Computed values

crystal & space group & system & method & remark & result \\
\hline
diamond cubic Si & Fd-3m & interstitial C next to interstitial N, charge 0, Cs symmetry, local vibrational mode: the 2nd highest of 6, shared by the defect's N and C & HSE06 at r²SCAN's lattice & - & ω$_{harm}$ (64-site cell, 1 k-point) 1019 cm-1 \\
α-cristobalite SiO$_{2}$(101) slab bearing 4.9 NH$_{2}$ per square nanometer of surface & - & band of the umbrella of CH3 bonded to C (3 modes per cell) at the reacting site after the step N-H* + Hf(NEtMe)4 → N-Hf(NEtMe)3* + HNEtMe, 1.6 nm² supercell & rev-vdW-DF2 & such values missed their lab check in r2SCAN+rVV10; one of several forms of this termination; the product may have lower forms & intensity-weighted average harmonic wavenumber 1353 cm-1 \\